Relaxed structures from a DFT study of the gas-phase protolysis Al(CH3)3 + (CH3)2NNH2 → Al(CH3N(CH3)NH)(CH3)2 + CH4

They can include metastable forms and fragments. Learned potentials proposed many of the starting structures.

The reactants' complex (1 Al, 5 C, 17 H and 2 N atoms, singlet), relaxed in ωB97X-D3(BJ):
25
pbc="F F F"
Al 0.853 0.339 0.317
C 0.8 2.193 -0.373
H 0.89 2.255 -1.472
H 1.65 2.767 0.038
H -0.109 2.753 -0.086
C 2.164 -0.873 -0.549
H 2.069 -0.957 -1.646
H 2.18 -1.9 -0.139
H 3.177 -0.468 -0.37
C 0.696 0.13 2.283
H 0.413 -0.881 2.63
H -0.007 0.843 2.75
H 1.682 0.331 2.741
C -1.094 -0.297 -1.785
H -1.123 0.774 -2.021
H -0.228 -0.744 -2.291
H -2.017 -0.794 -2.123
N -0.938 -0.455 -0.331
C -2.081 0.154 0.367
H -3.023 -0.305 0.025
H -2.083 1.233 0.163
H -1.966 0.002 1.447
N -0.975 -1.881 -0.048
H -0.8 -1.958 0.953
H -0.132 -2.259 -0.479
